DFT results

Calculations on Hf₂ZrSe₂Te₄ in No. 156 (uniaxial [112̄0] strain of -0.8%) with mBEEF yield a density of states within about 0.2 eV of the Fermi level of 0.165 states/eV per atom.

With DFT (LDA), we obtain for HfTaNb in Imma a density of states within about 0.2 eV of the Fermi level of 1.709 states/eV per atom.

With rVV10, we obtain for ScGeSbTe₄ in No. 160 a density of states within about 0.2 eV of the Fermi level of 0.094 states/eV per atom.

Calculations on CaZrP in No. 129 with DFT-r2SCAN yield a density of states within about 0.2 eV of the Fermi level of 0.269 states/eV per atom, a Drude plasma energy (mean over directions) of 3.019 eV, a Drude plasma energy (in the basal plane) of 3.663 eV, a Drude plasma energy (along c) of 0.713 eV, a resistivity times mean free path, ρλ (mean over directions) of 30.48 10⁻¹⁶ Ω m² and a resistivity times mean free path, ρλ (in the basal plane) of 20.75 10⁻¹⁶ Ω m².

With PBEsol+SOC, we obtain for MoIrGe in F-43m a density of states within about 0.2 eV of the Fermi level of 0.789 states/eV per atom and a mean Fermi velocity of 3.453 10⁵ m/s.

With rVV10, we obtain for ZrMoS₄ in No. 8 a density of states within about 0.2 eV of the Fermi level of 0.636 states/eV per atom, a shear modulus (Hill average) of 24.07 GPa, a Young's modulus (Hill average) of 62.17 GPa and a Poisson's ratio (Hill average) of 0.291.

With DFT-HSE06, we obtain for Pb5Si3 in Pm a density of states within about 0.2 eV of the Fermi level of 0.107 states/eV per atom.

Calculations on InSnSb in No. 186 (uniaxial [0001] strain of +1.2%) with mBEEF yield a density of states within about 0.2 eV of the Fermi level of 0.417 states/eV per atom.

Calculations on MnPd₂Pb in No. 225 ((001) biaxial strain, ε = +1.2%) with LAK yield a density of states within about 0.2 eV of the Fermi level of 0.420 states/eV per atom, a mean Fermi velocity of 7.306 10⁵ m/s, a spin polarisation near the Fermi level of -8.95 %, a largest spin moment on one atom of 4.322 μB, an energy relative to the unstrained cell of -0.346 meV/atom and a mean in-plane stress, positive in tension of 0.293 GPa.

With DFT-PBEsol, we obtain for ZrGaInAl in No. 47 a density of states within about 0.2 eV of the Fermi level of 0.405 states/eV per atom, a mean Fermi velocity of 6.438 10⁵ m/s, a shear modulus (Hill average) of 47.27 GPa, a Young's modulus (Hill average) of 122.0 GPa, a Drude plasma energy (mean over directions) of 5.740 eV and a resistivity times mean free path, ρλ (mean over directions) of 12.27 10⁻¹⁶ Ω m².

With OFR2, we obtain for BaNi2Al2 in C2/m (on the lattice of BaNi2Ga2) a density of states within about 0.2 eV of the Fermi level of 0.659 states/eV per atom.

Calculations on Cd2AgZn in Pm with DFT-r2SCAN yield a density of states within about 0.2 eV of the Fermi level of 0.238 states/eV per atom, a shear modulus (Hill average) of 13.78 GPa, a Young's modulus (Hill average) of 38.97 GPa, a Drude plasma energy (mean over directions) of 7.864 eV, a resistivity times mean free path, ρλ (mean over directions) of 11.11 10⁻¹⁶ Ω m² and a Poisson's ratio (Hill average) of 0.414.

With rVV10, we obtain for HfZrTiSe₆ in No. 149 (0.5 GPa) a density of states within about 0.2 eV of the Fermi level of 0.161 states/eV per atom.

With DFT-PBEsol, we obtain for Hf₂RuN₃ in No. 71 a density of states within about 0.2 eV of the Fermi level of 0.232 states/eV per atom, a shear modulus (Hill average) of 81.20 GPa, a Young's modulus (Hill average) of 222.8 GPa, a Poisson's ratio (Hill average) of 0.372, a longitudinal speed of sound in a polycrystal of 5.598 km/s and a transverse speed of sound in a polycrystal of 2.527 km/s.

With MS0, we obtain for BaLaPd₂P₂ in No. 164 (6 GPa) a density of states within about 0.2 eV of the Fermi level of 0.242 states/eV per atom.

Calculations on YRh₂NiB in No. 123 (uniaxial [100] strain of -2%) with DFT (LDA) yield a density of states within about 0.2 eV of the Fermi level of 0.075 states/eV per atom.

Calculations on YScAs2 in R-3m (on the lattice of YScSb2) with WC yield a density of states within about 0.2 eV of the Fermi level of 0.121 states/eV per atom.

With rev-vdW-DF2, we obtain for Hf₂GeSb₃ in No. 115 a density of states within about 0.2 eV of the Fermi level of 0.368 states/eV per atom.

With DFT-PBEsol, we obtain for Cr₃Ge in No. 221 a density of states within about 0.2 eV of the Fermi level of 1.478 states/eV per atom and a mean Fermi velocity of 2.264 10⁵ m/s.

Calculations on Al₃W₂V in No. 123 with DFT-r2SCAN (remark: doubtful) yield a density of states within about 0.2 eV of the Fermi level of 0.880 states/eV per atom.

With DFT-r2SCAN, we obtain for La₃NiAl₅ in No. 189 a density of states within about 0.2 eV of the Fermi level of 0.603 states/eV per atom.

With DFT-PBEsol, we obtain for ZrSi₂CGe₂ in No. 44 (ε_biax = +3% in the (100) plane, all other strains zero) a density of states within about 0.2 eV of the Fermi level of 0.320 states/eV per atom and a mean in-plane stress, positive in tension of 6.871 GPa.

With DFT (LDA), we obtain for rocksalt InP in No. 225 a density of states within about 0.2 eV of the Fermi level of 0.515 states/eV per atom and a mean Fermi velocity of 7.847 10⁵ m/s.

With r2SCAN+rVV10+SOC, we obtain for TiNbCu₃Al₃ in No. 99 a density of states within about 0.2 eV of the Fermi level of 0.589 states/eV per atom.

Calculations on NbVCu2Ge4 in P4mm with DFT-PBEsol yield a density of states within about 0.2 eV of the Fermi level of 0.307 states/eV per atom, a shear modulus (Hill average) of 85.82 GPa, a Young's modulus (Hill average) of 216.9 GPa, an elastic constant C11 of 249.2 GPa, an elastic constant C12 of 123.7 GPa and an elastic constant C13 of 99.84 GPa.

With SCAN, we obtain for Ti2Cd in I4/mmm (on the lattice of Ti2Zn) a density of states within about 0.2 eV of the Fermi level of 0.807 states/eV per atom and a mean Fermi velocity of 3.049 10⁵ m/s.

With DFT-r2SCAN, we obtain for Pt₅Cd in No. 12 a density of states within about 0.2 eV of the Fermi level of 1.004 states/eV per atom.

Calculations on ZnPtPd₂ in No. 123 with SCAN yield a density of states within about 0.2 eV of the Fermi level of 0.921 states/eV per atom.

Calculations on Ti₅Ge in No. 65 with TPSS yield a density of states within about 0.2 eV of the Fermi level of 1.109 states/eV per atom.

Calculations on TiCu₃ in No. 194 with DFT-r2SCAN yield a density of states within about 0.2 eV of the Fermi level of 0.912 states/eV per atom.

Calculations on YRhAu₂ in No. 123 with LAK yield a density of states within about 0.2 eV of the Fermi level of 0.172 states/eV per atom and a mean Fermi velocity of 7.795 10⁵ m/s.

Calculations on Pd₂B in No. 58 with DFT (LDA) yield a density of states within about 0.2 eV of the Fermi level of 0.277 states/eV per atom.